DFT results

Task: estimate the the study of a defect (r2SCAN, against HSE06's band edges) result for Sb on Sn's site in Be2SnSiAs4 (I-4).
Answer: formation energy of the defect with the Fermi level at mid-gap, under growth conditions that favour it 0.71 eV and mid-gap defect formation energy minimised over sites and allowed chemical potentials 0.71 eV

Q: What does the study of a defect (r2SCAN+rVV10, against HSE06's band edges) give for Ag replacing Cd in mercury cadmium selenide (HgCd$_{2}$Se$_{3}$) (#9)?
A: The formation energy of the defect with the Fermi level at mid-gap, under growth conditions that favour it is 0.67 eV and the mid-gap defect formation energy minimised over sites and allowed chemical potentials is 0.67 eV.

Task: estimate the the study of a defect (r2SCAN+rVV10, against HSE06's band edges) result for an Ag interstitial in Ag$_{2}$HgSSe$_{3}$Si (#8).
Answer: formation energy of the defect with the Fermi level at mid-gap, under growth conditions that favour it 0.57 eV and interstitial formation energy at mid-gap (elemental reference) 0.57 eV

Task: estimate the the study of a defect (r2SCAN, against HSE06's band edges, with one trapped carrier's self-interaction removed) result for a Li interstitial in sinoite (disilicon dinitride oxide).
Answer: formation energy of the defect with the Fermi level at mid-gap, under growth conditions that favour it 0.52 eV and interstitial formation energy at mid-gap (elemental reference) -0.75 eV

Q: What does the study of a defect (r2SCAN, against HSE06's band edges) give for a Si interstitial in silver copper gallium oxide (AgCuGa$_{2}$O$_{4}$) (#187)?
A: The formation energy of the defect with the Fermi level at mid-gap, under growth conditions that favour it is 7.18 eV.

Task: estimate the the study of a defect (r2SCAN, against HSE06's band edges) result for Cr on Al's site in InAl3As4 (P-43m).
Answer: formation energy of the defect with the Fermi level at mid-gap, under growth conditions that favour it 1.30 eV

Task: estimate the the study of a defect (r2SCAN, against HSE06's band edges) result for a Li interstitial in tantalum oxynitride (#12).
Answer: formation energy of the defect with the Fermi level at mid-gap, under growth conditions that favour it -0.53 eV and interstitial formation energy at mid-gap (elemental reference) -2.50 eV

Q: What does the study of a defect (r2SCAN+rVV10, against HSE06's band edges) give for a Te-site vacancy in lithium strontium tin telluride (Li$_{2}$SrSnTe$_{4}$) (#121)?
A: The formation energy of the defect with the Fermi level at mid-gap, under growth conditions that favour it is 1.28 eV.

Task: estimate the the study of a defect (r2SCAN, against HSE06's band edges) result for Br replacing S in cadmium beryllium sulfide (Cd$_{3}$BeS$_{4}$) (#121).
Answer: formation energy of the defect with the Fermi level at mid-gap, under growth conditions that favour it 0.00 eV

Task: estimate the the study of a defect (r2SCAN+rVV10, against HSE06's band edges) result for interstitial Co in ZrSnO3 (R-3).
Answer: formation energy of the defect with the Fermi level at mid-gap, under growth conditions that favour it 1.94 eV and interstitial formation energy at mid-gap (elemental reference) 1.94 eV

Task: estimate the the study of a defect (r2SCAN, against HSE06's band edges, with one trapped carrier's self-interaction removed) result for B on C's site in 3C-SiC (F-43m).
Answer: formation energy of the defect with the Fermi level at mid-gap, under growth conditions that favour it 1.88 eV

Q: What does the study of a defect (r2SCAN, against HSE06's band edges) give for a H interstitial in tungsten trioxide (#14)?
A: The formation energy of the defect with the Fermi level at mid-gap, under growth conditions that favour it is -0.97 eV.

Task: estimate the the study of a defect (r2SCAN, against HSE06's band edges) result for a Ni interstitial in strontium magnesium oxide (SrMg$_{2}$O$_{3}$) (#71).
Answer: formation energy of the defect with the Fermi level at mid-gap, under growth conditions that favour it 3.07 eV and interstitial formation energy at mid-gap (elemental reference) 3.07 eV

Task: estimate the the study of a defect (r2SCAN, against HSE06's band edges) result for interstitial Li in rhombohedral BiAlO3 (R3c).
Answer: formation energy of the defect with the Fermi level at mid-gap, under growth conditions that favour it 1.92 eV and interstitial formation energy at mid-gap (elemental reference) -0.50 eV

Q: What does the study of a defect (r2SCAN, against HSE06's band edges, with one trapped carrier's self-interaction removed) give for Na replacing La in La$_{2}$O$_{4}$ (#12)?
A: The formation energy of the defect with the Fermi level at mid-gap, under growth conditions that favour it is -0.63 eV and the mid-gap defect formation energy minimised over sites and allowed chemical potentials is -0.63 eV.

Q: What does the study of a defect (r2SCAN, against HSE06's band edges) give for N on O's site in Cd3BeO4 (Pmn21)?
A: The formation energy of the defect with the Fermi level at mid-gap, under growth conditions that favour it is 3.21 eV.

Q: What does the study of a defect (r2SCAN+rVV10, against HSE06's band edges) give for interstitial F in AgSbSe (Pnma)?
A: The formation energy of the defect with the Fermi level at mid-gap, under growth conditions that favour it is 0.57 eV and the interstitial formation energy at mid-gap (elemental reference) is -2.78 eV.

Q: What does the study of a defect (r2SCAN, against HSE06's band edges, with one trapped carrier's self-interaction removed) give for a Cl interstitial in N$_{11}$Si$_{6}$Y$_{3}$ (#100)?
A: The formation energy of the defect with the Fermi level at mid-gap, under growth conditions that favour it is 2.98 eV and the E$_{f}$(Cl_i) at E$_{F}$ = E$_{VBM}$ + E$_{g}$/2 with μ_Cl at its elemental value is 0.54 eV.

Task: estimate the the study of a defect (r2SCAN, against HSE06's band edges) result for Hg on Al's site in wurtzite AlN (P63mc).
Answer: formation energy of the defect with the Fermi level at mid-gap, under growth conditions that favour it 4.51 eV

Task: estimate the the study of a defect (r2SCAN, against HSE06's band edges, with one trapped carrier's self-interaction removed) result for Zn replacing Sc in GeO$_{5}$Sc$_{2}$ (#15).
Answer: formation energy of the defect with the Fermi level at mid-gap, under growth conditions that favour it 0.38 eV

Q: What does the study of a defect (r2SCAN, against HSE06's band edges) give for Sn replacing Bi in bismuth niobate (#52)?
A: The formation energy of the defect with the Fermi level at mid-gap, under growth conditions that favour it is 1.06 eV.

Q: What does the study of a defect (r2SCAN, against HSE06's band edges) give for Sc replacing Zr in N$_{2}$O$_{3}$Zr$_{3}$ (#63)?
A: The formation energy of the defect with the Fermi level at mid-gap, under growth conditions that favour it is 1.25 eV.

Task: estimate the the study of a defect (r2SCAN, against HSE06's band edges) result for a Cl interstitial in perovskite GaO$_{3}$Y (#62).
Answer: formation energy of the defect with the Fermi level at mid-gap, under growth conditions that favour it 7.78 eV and interstitial formation energy at mid-gap (elemental reference) 6.58 eV

Task: estimate the the study of a defect (r2SCAN, against HSE06's band edges, with one trapped carrier's self-interaction removed) result for Cu replacing Zn in ordered Cd$_{0.8}$Zn$_{0.2}$S (#160).
Answer: formation energy of the defect with the Fermi level at mid-gap, under growth conditions that favour it 0.17 eV